First-principles data

Ce2Rh3Si5 [Ibam]
functional: r2SCAN
average volume per atom: 16.9 Å³ per atom

Ni<sub>3</sub>RhCu [No. 11]
functional: r2SCAN
worst-axis ρ<sub>0λ</sub>: 11.9 ×10⁻¹⁶ Ω m²
spin polarization of the current: 56 %

Ca5Ga6 [Cmmm]
functional: r2SCAN
Ca 3d contribution to N(E<sub>F</sub>) in states per eV per Ca atom: 0.42
Ga 4s contribution to N(E<sub>F</sub>) in states per eV per Ga atom: 0.014
Ga 4p contribution to N(E<sub>F</sub>) in states per eV per Ga atom: 0.63

SnAs2Se4 [Cmcm]
functional: r2SCAN
E<sub>hull</sub>: 108 meV atom⁻¹
crystal binding energy relative to isolated atoms: 2.87 eV/atom
ρ: 5.61 g/cc
formation energy with SOC: -0.139 eV/atom